Computed values

G0W0@ωB97X-D3(BJ)//ωB97X-D3(BJ) predicts that gaseous InMe2(CF3) (name: dimethyl(trifluoromethyl)indium) (remark: not checked against measurements) has an IE of occupied level 14, numbered from the top with degenerate levels merged of 24.8 eV, an IE of occupied level 15, numbered from the top with degenerate levels merged of 24.8 eV, an IE of occupied level 16, numbered from the top with degenerate levels merged of 37.0 eV and an IE of occupied level 17, numbered from the top with degenerate levels merged of 39.7 eV.

G0W0@ωB97X-D3(BJ)//ωB97X-D3(BJ) gives gaseous Zn(O2CH)2 (name: bis(formato)zinc) (remark: not checked against measurements) an IE of occupied level 14, numbered from the top with degenerate levels merged of 31.0 eV and an IE of occupied level 15, numbered from the top with degenerate levels merged of 34.0 eV.

G0W0@ωB97X-D3(BJ)//ωB97X-D3(BJ) predicts that gaseous MgCp(SiMe3) (name: (cyclopentadienyl)(trimethylsilyl)magnesium) (remark: not checked against measurements) has an IE of occupied level 14, numbered from the top with degenerate levels merged of 27.0 eV.

G0W0@ωB97X-D3(BJ)//ωB97X-D3(BJ) gives gaseous GaMe2(CH2tBu) (name: dimethyl(neopentyl)gallium) (remark: not checked against measurements) an IE of occupied level 14, numbered from the top with degenerate levels merged of 25.3 eV and an IE of occupied level 15, numbered from the top with degenerate levels merged of 25.6 eV.